First-principles data

[PBEsol] GaAlNP (Pmm2, No. 25), neutral Vac_Al, 32 atoms per supercell (remark: doubtful): DOS near E_F (about ±0.4 eV) = 0.150 states/eV per atom
[PBEsol] Cu2InAlO4 (R-3m), neutral In vacancy, 32-atom cell, from the pure elements: E_f = 5.19 eV
[r²SCAN] SrHfSb2 (R-3m), Se substituting for Sb, 1 in 14: lattice parameter a = 4.274 Å, lattice parameter c = 22.51 Å, mean dopant–neighbour distance over the 6 closest atoms = 3.075 Å, atomic volume change ΔΩ/Ω_0 = -1.418 %
[PBEsol] LaPd3Pt2 (P6/mmm): V/N = 18.1 Å³/atom
[PBEsol] RuPt (P4/mmm, No. 123), Ag_Ru, -1.6% biaxial strain in the (001) plane, 1/16 doping: energy of substitution = 0.35 eV
[PBEsol] HfO2, slab model of the (100) surface, with a thickness of about 7 Å: CBM depth below vacuum = 2.12 eV
[PBE] Ti(10-10) (P6/mmm, No. 191), 14.5 Å thin film: average nearest-neighbour interatomic distance = 2.661 Å, slab thickness between the outermost nuclei = 12.90 Å, shortest interatomic distance = 2.582 Å
[PBEsol] Hf3GeO8 (C2/m, No. 12): ΔH_f = -3.07 eV per atom
[PBEsol] CoPd (R-3m), (10-10) surface, 4.6 Å film: calculated band gap E_g = 0.00 eV; vs measured: bulk Pd0.5Co0.5 (alloy): band gap 0 eV (metallic, no gap)
[EAM (force field)] CoPtNi (Imm2), (010) surface, 9.1 Å film: surface energy σ = 2.41 J/m2
[PBEsol] Ga2AlP3 (P3m1, No. 156), neutral Vac_Al, 24 atoms per supercell (remark: doubtful): total magnetic moment per cell = 0.000 μB, maximum local spin moment = 0.000 μB
[PBE] ZnSnI6, nanosheet: CBM depth below vacuum = 5.15 eV
[PBEsol] Ir2P (Fm-3m), C substituting for P, 1 in 8: DOS near E_F (about ±0.4 eV) = 0.368 states/eV per atom
[PBE] layered LiCoO2 (R-3m), (11-20) surface, 5.6 Å film (remark: doubtful: it includes the strain energy of another functional's geometry): surface energy σ = 2.12 J/m2
[PET-OMat-S (machine-learned potential)] full-Heusler LiIrGa2(1 1 0), 8.5 Å thin film: surface energy σ = 0.87 J/m2
[PBE] Ga2AlSb3 (P3m1): lattice parameter a = 4.400 Å, lattice parameter c = 10.77 Å, theoretical density = 4.891 g/cm3, average nearest-neighbour interatomic distance = 2.691 Å, shortest interatomic distance = 2.688 Å